DFT results

VRhCoIr [Pmmm, No. 47] | PBEsol | density: 13.45 g cm⁻³ | mean NN distance: 2.587 Å | a-axis length: 3.600 Å | cell length b: 3.718 Å | unit cell dimension c: 3.737 Å | mean distance between the iridium site and the 12 closest atoms: 2.606 Å
MgCdTe2 [P-4m2, No. 115] | HSE06 | density: 4.712 g cm⁻³ | mean NN distance: 2.810 Å | a-axis length: 4.612 Å | unit cell dimension c: 6.493 Å | mean distance between the tellurium site and the 4 closest atoms: 2.820 Å
C8H9ClN2O3 [P-1, No. 2] | HSE06+D3 | density: 1.522 g cm⁻³ | mean NN distance: 1.145 Å | a-axis length: 7.708 Å | cell length b: 8.040 Å | unit cell dimension c: 9.098 Å | first-shell ⟨d⟩ at the Cl site: 1.703 Å
Hf3In2 [R-3m, No. 166] | r²SCAN | density: 11.77 g cm⁻³ | mean NN distance: 2.962 Å | a-axis length: 4.944 Å | unit cell dimension c: 15.30 Å | first-shell ⟨d⟩ at the Hf site: 3.198 Å
Ge3SbO4F3 [R3, No. 146] | r2SCAN+rVV10 | density: 4.432 g cm⁻³ | mean NN distance: 1.897 Å | a-axis length: 12.34 Å | unit cell dimension c: 3.927 Å | mean distance between the antimony site and the 4 closest atoms: 1.924 Å
CaNi2Al [P4/mmm] | r²SCAN | density: 5.039 g cm⁻³ | mean NN distance: 2.608 Å | a-axis length: 3.025 Å | unit cell dimension c: 6.641 Å | mean distance between the calcium site and the 14 closest atoms: 3.030 Å
HfTaNb2Ni4Si8 [I4mm, No. 107], AFM stacking of FM (110) layers | PBEsol | density: 7.597 g cm⁻³ | mean NN distance: 2.441 Å
Nb6V [R-3] | r²SCAN | density: 8.317 g cm⁻³ | mean NN distance: 2.779 Å | a-axis length: 12.20 Å | unit cell dimension c: 2.829 Å | mean distance between the vanadium site and the 8 closest atoms: 2.793 Å
YAu3Si2 [P6/mmm, No. 191] | r²SCAN | density: 10.89 g cm⁻³ | mean NN distance: 2.694 Å | a-axis length: 5.748 Å | unit cell dimension c: 3.923 Å | mean distance between the gold site and the 4 closest atoms: 2.569 Å
Au3PdSn3 [R-3, No. 148] | r²SCAN | density: 10.98 g cm⁻³ | mean NN distance: 2.729 Å | a-axis length: 8.021 Å | unit cell dimension c: 17.16 Å | mean distance between the palladium site and the 9 closest atoms: 2.909 Å
TiGa12 [Im-3, No. 204] | PBEsol | density: 6.628 g cm⁻³ | mean NN distance: 2.774 Å | a-axis length: 7.624 Å | mean distance between the titanium site and the 12 closest atoms: 2.774 Å
Ag2Pd2SbAs [P4mm, No. 99] | r²SCAN | density: 9.541 g cm⁻³ | mean NN distance: 2.671 Å | a-axis length: 3.940 Å | unit cell dimension c: 7.009 Å | mean distance between the silver site and the 12 closest atoms: 2.897 Å
Pb3Mg2S5 [R3m, No. 160] | r2SCAN+rVV10 | density: 5.393 g cm⁻³ | mean NN distance: 2.582 Å | a-axis length: 4.069 Å | unit cell dimension c: 53.50 Å | mean distance between the magnesium site and the 4 closest atoms: 2.478 Å
AgAu2Sb [Pmmm] | PBEsol | density: 12.36 g cm⁻³ | mean NN distance: 2.725 Å | a-axis length: 3.679 Å | cell length b: 4.179 Å | unit cell dimension c: 5.451 Å | mean distance between the silver site and the 6 closest atoms: 2.764 Å
TaW4V4 [I4/mmm, No. 139] | r²SCAN | density: 13.87 g cm⁻³ | mean NN distance: 2.650 Å | a-axis length: 9.308 Å | unit cell dimension c: 3.096 Å | mean distance between the vanadium site and the 8 closest atoms: 2.668 Å
CoCuAl2 [P4/mmm] | PBEsol | density: 6.064 g cm⁻³ | mean NN distance: 2.478 Å | a-axis length: 2.859 Å | unit cell dimension c: 5.910 Å | mean distance between the cobalt site and the 14 closest atoms: 2.640 Å